Task: estimate the r²SCAN result for B20 RuSi.
Answer: lattice constant a 4.708 Å
In the lab, it shows a = 4.703 Å (FeSi type).

Task: estimate the r²SCAN+rVV10 result for a Mo atom occupying a Ge lattice site in GeBi4Te7 (space group P-3m1, no. 164) (1/4 substitution).
Answer: lattice constant a 4.365 Å, lattice constant c 24.34 Å, mean distance from the doped site to its 6 nearest neighbours 2.882 Å and change in volume per atom -0.077 %

Q: What does r²SCAN give for S substituting for P in BaAs2P (space group C2/m) (1 in 8)?
A: The lattice constant a is 12.00 Å, the lattice constant b is 8.010 Å, the lattice constant c is 4.969 Å, the mean distance from the doped site to its 3 nearest neighbours is 2.526 Å and the change in volume per atom is 0.806 %.

Task: estimate the r²SCAN result for a Se atom occupying a Sb lattice site (site 1 of 3) in Ga4AlSb5 (space group I-4m2, no. 119) (1/15 substitution).
Answer: lattice constant a 4.342 Å, lattice constant c 30.66 Å, mean distance from the doped site to its 4 nearest neighbours 2.610 Å and change in volume per atom -0.213 %